compound, symmetry, case, method, median of the optical transition energies [eV]
InCdGaF6, No. 149, -, HSE06+BSE, 5.694
As4GeS8, No. 216, at 4.5 GPa, DFT (PBEsol), 3.503